Calculated properties

Crystal; Space group; Theory; g(EF) [per eV per atom]
AgGePd₆; P4/mmm; DFT-r2SCAN; 0.62
La₆SbSe₅; C2/m; r2SCAN+rVV10; 0.52
PtRh₂W; Ama2; DFT-r2SCAN; 0.66
Ga₁₂PtSc₄; Im3̄m; DFT-r2SCAN; 0.19
LaSnO; P4/nmm; DFT-r2SCAN; 0.21
Ti4NiN2; Cmcm; DFT-r2SCAN; 0.58
ZrAu4In; Cmmm; DFT-r2SCAN; 0.18
InRu₂Sc₈; Imm2; DFT-r2SCAN; 0.71